{"compound": "polar orthorhombic ZrO2", "system": "substitutional niobium impurity at the zirconium site (Nb_Zr), under the most favourable growth conditions for the dopant, Δμ_Nb = -0.82 eV and Δμ_Zr = -3.63 eV relative to the elemental phases", "method": "r2SCAN with HSE06 band edges", "remark": "not checked against measurements", "E_f(q = +1, E_F = E_VBM) [eV]": -3.45, "E_f(q = 0, E_F = E_VBM) [eV]": 0.55, "E_f(q = -1, E_F = E_VBM) [eV]": 4.91, "ΔH_f (E_F = E_VBM + E_g/2) [eV]": -0.70}
{"compound": "zinc-blende InP", "space_group": "F-43m", "system": "Ta on In's site, in the growth that favours it most, with chemical potentials relative to the elements of -1.86 eV for Ta and -0.48 eV for In", "method": "r2SCAN+rVV10 with HSE06 band edges", "remark": "not checked against measurements", "E_f(q = +2, E_F = E_VBM) [eV]": 1.38, "E_f(q = +1, E_F = E_VBM) [eV]": 1.96, "E_f(q = 0, E_F = E_VBM) [eV]": 2.87, "E_f(q = -1, E_F = E_VBM) [eV]": 4.83, "ΔH_f (E_F = E_VBM + E_g/2) [eV]": 2.66}